Calculated properties

* Ga1 Mn3 Si2 Ti3 in No. 189: GGA-PBEsol bulk modulus 192 GPa
* Co1 Si2 Y4 in No. 147: r²SCAN calculated band gap 0.00 eV
* Al3O4 in P21/c: r²SCAN density 3.40 g/cm³, energy above competing phases 96 meV/atom, cohesive energy 6.22 eV/atom
* K4Cu2(O2)(OH)6·10H2O in No. 2: r2SCAN+rVV10 density 1.99 g/cm³, cohesive energy 3.59 eV/atom
* HgF2 in P42/mnm: r²SCAN calculated band gap 1.66 eV
* Cu2 Ni1 O16 V4 Zn3 in No. 12, transition: Curie: HSE06 fit to orders Curie-Weiss temperature by the fit to orders in HSE06 -9 K
* cristobalite-type boron phosphate: G0W0 from r2SCAN, before the exciton calculated band gap by G0W0, before the exciton 11.40 eV
* lithium scandate (LiScO2) in No. 166: r²SCAN volume 10.1 Å³ per atom
* H2 Mg2 O5 Si1 in No. 157: HSE calculated least direct gap 5.61 eV
* Be1 Fe2 in No. 63: GGA-PBEsol bulk modulus 184 GPa
* Au2 O4 Sr3 in No. 164: r²SCAN calculated band gap 2.30 eV
* Ba8Se5S2 in I4/mmm: r2SCANh calculated band gap 0.18 eV